DFT results

rhombohedral PbCsAs(010) surface [R3m], 19.6 Å film by HISS => E_vac − E_VBM 2.97 eV
Pd2GeO6, O-site F (next to 2 Ge and 1 Pd) in a sheet, 1 in 30 by HISS => E_vac − E_VBM 9.10 eV
In2SnO5 [Cmcm], (001) surface, 15.7 Å film by DFT-HSE06 => E_vac − E_VBM 7.45 eV
monoclinic ordered In0.5Al0.5S(100) surface [C2], 20.0 Å film by HSEsol => E_vac − E_VBM 4.91 eV
SnPbS2, (10-10) film, about 8 Å thick ({211} on the underlying cubic axes) by DFT (LDA) => E_vac − E_VBM 4.80 eV
tetragonal ordered CuIn0.5Al0.5Te2(100) surface [I-4], 15.2 Å film by HISS+SOC => E_vac − E_VBM 5.30 eV
monoclinic ordered Sn0.5Ge0.5S0.75Se1.25 [Pm], sheet, 1 layer by r2SCAN+rVV10 (remark: doubtful) => E_vac − E_VBM 6.38 eV
monoclinic Sn3ZrSe8 [P2/m], sheet, 2 layers by rVV10 => E_vac − E_VBM 5.99 eV